First-principles data

Q: What does vdW-DF-cx give for a 2D slab of InSe (biaxially strained in plane by +0.5%)?
A: The E_vac − E_VBM is 6.10 eV.

Q: What does revPBE+D3(BJ) give for a sheet of In3GaSe3S?
A: The E_vac − E_VBM is 5.98 eV.

Q: What does TPSS give for a sheet of BiPS3?
A: The E_vac − E_VBM is 5.62 eV.

Task: estimate the PBE0@PBE result for a sheet of Sb2SeTe2.
Answer: E_vac − E_VBM 5.31 eV

Q: What does DFT-HSE06 give for a 2D slab of H2FeO2 (biaxially strained in plane by -0.5%)?
A: The E_vac − E_VBM is 2.47 eV.

Task: estimate the DFT-PBEsol result for a 2D slab of GaInTe2 (remark: doubtful).
Answer: E_vac − E_VBM 5.38 eV

Q: What does PW91 give for a 2D slab of KI (same cell size and shape as TlI)?
A: The E_vac − E_VBM is 5.86 eV.

Q: What does DFT-PBE give for a sheet of WMoS4 (-0.75% uniaxial strain in its plane, at right angles to a shortest lattice vector)?
A: The E_vac − E_VBM is 5.83 eV.

Task: estimate the DFT-PBE result for a sheet of Bi2S3.
Answer: E_vac − E_VBM 6.46 eV

Task: estimate the rSCAN result for a 2D slab of GeSb2Te4 (uniaxially strained by +4% along a shortest lattice vector, transverse dimensions unchanged) (remark: doubtful).
Answer: E_vac − E_VBM 4.87 eV

Q: What does DFT-PBEsol give for a 2D slab of InCl3 (same cell size and shape as InBr3)?
A: The E_vac − E_VBM is 8.25 eV.